First-principles data

When the reaction Si3H8(g) → Si3H7* + H* (dissociative adsorption) at the two atoms of one dimer (bare Si and bare Si) on otherwise Cl-covered Si(001)-2×1 (2.36 nm² cell) is calculated with r²SCAN+rVV10 (remark: so low a frequency is only rough), the lower limit of the transition-state imaginary vibrational frequency is 129 cm^-1.
When the reaction ZrCl4 → ZrCl3* + Cl* (dissociative adsorption) on bare wurtzite ZnO(10-10) (1.34 nm² cell) is calculated with r²SCAN+rVV10 (remark: so low a frequency is only rough), the lower limit of the transition-state imaginary vibrational frequency is 79 cm^-1.
When the etch step *GaF + HF(g) → *GaF-F + H (on 1 O), where F is shared with Ga (HF splitting its H-F bond; once the site has reacted with 1 HF) on clean β-Ga₂O₃(010) surface (1.37 nm² cell) is calculated with r²SCAN+rVV10 (remark: the molecule first splits at other atoms; the saddle covers only a later part of the step; the surface is metastable, as it has a lower form; so low a frequency is only rough), the lower limit of the transition-state imaginary vibrational frequency is 72 cm^-1.
When the reaction O-Ta(NMe2)4* + N2H4 → O-Ta(NMe2)3(NHNH2)* + HNMe2 (co-reactant's ligand exchange; following O-H* + Ta(NMe2)5 → O-Ta(NMe2)4* + HNMe2; the grafted Ta is bonded to one O of the surface) on α-cristobalite SiO2(101) with 4.9 single silanols per nm² (1.63 nm² cell) is calculated with r²SCAN+rVV10 (remark: the saddle covers only a later part of the step), the lower limit of the transition-state imaginary vibrational frequency is 210 cm^-1.
When the etch step (*C)2(*CH)CH + H2O(g) → (*C)2(*CH)C(OH) + H2(g) (H2O replacing H) on diamond(100)-(2×1), with one H on each dimer atom (1.01 nm² cell) is calculated with r²SCAN+rVV10 (remark: so low a frequency is only rough), the lower limit of the transition-state imaginary vibrational frequency is 193 cm^-1.
We ran r²SCAN+rVV10 on the etch step *Ga + *NH + HF(g) + NH3(g) → *Ga-F + *NH-H + NH3(g) (HF splitting its H-F bond over Ga and NH, with NH3 as the proton's relay) on GaN(10-10) surface with one terminal Ga-F bond per top-layer Ga and one terminal N-H bond per top-layer N (0.99 nm² cell) (remark: the saddle covers only a later part of the step; so low a frequency is only rough) and found that its lower limit of the transition-state imaginary vibrational frequency is 150 cm^-1.
When the etch step (*Ge)GeF3 → *GeF + GeF2(g) (GeF2 leaving; once the site has reacted with 2 HF) on dimerized Ge(100)-(2×1) with one terminal Ge-H bond per dimer atom (1.28 nm² cell) is calculated with r²SCAN+rVV10 (remark: so low a frequency is only rough), the lower limit of the transition-state imaginary vibrational frequency is 144 cm^-1.
We ran r²SCAN+rVV10 on the etch step (*N)2(*NH)Si(SH) + HCl(g) → (*N)2(*NH)SiCl + H2S(g) (HCl replacing SH) on β-Si3N4(0001) with 6.0 NH2 and 6.0 NH per nm² (1.50 nm² cell) (remark: the saddle may be that of another motion; so low a frequency is only rough) and found that its lower limit of the transition-state imaginary vibrational frequency is 49 cm^-1.